rhombohedral Nb₂CSi in R3̄m, No. 166 by PW91 => density of states within about 0.2 eV of the Fermi level 0.675 states/eV per atom, mean Fermi velocity 4.822 10⁵ m/s
orthorhombic PdPtSi₂ in Pmn2₁, No. 31, -3% biaxial strain in the (001) plane by LAK => density of states within about 0.2 eV of the Fermi level 0.239 states/eV per atom
trigonal PtAs₂ (platinum diarsenide) in P3̄m1, No. 164 by DFT (PBE) => density of states within about 0.2 eV of the Fermi level 0.411 states/eV per atom, mean Fermi velocity 10.48 10⁵ m/s
NiAs-type nickel monoselenide, +1% biaxial strain in the (11-20) plane by vdW-DF-cx => density of states within about 0.2 eV of the Fermi level 0.674 states/eV per atom, energy relative to the unstrained cell 1.161 meV/atom, mean in-plane stress, positive in tension 1.152 GPa
NiSi2 in Fm-3m by RPBE => density of states within about 0.2 eV of the Fermi level 0.307 states/eV per atom, mean Fermi velocity 7.060 10⁵ m/s, shear modulus (Hill average) 45.63 GPa, Young's modulus (Hill average) 122.9 GPa, elastic constant C11 169.6 GPa, elastic constant C12 115.7 GPa
tetragonal RuFe in P4/mmm, No. 123, -0.5% uniaxial strain along [100] by PBE+D2 (remark: doubtful) => density of states within about 0.2 eV of the Fermi level 1.336 states/eV per atom, mean Fermi velocity 4.474 10⁵ m/s, energy relative to the unstrained cell 0.475 meV/atom, uniaxial stress, positive in tension -2.529 GPa
orthorhombic Cu₃Ni in Cmmm, No. 65, at 4.5 GPa by vdW-DF-cx => density of states within about 0.2 eV of the Fermi level 0.495 states/eV per atom, mean Fermi velocity 5.603 10⁵ m/s
VHfCN in R3m by MS2 => density of states within about 0.2 eV of the Fermi level 0.423 states/eV per atom, mean Fermi velocity 4.298 10⁵ m/s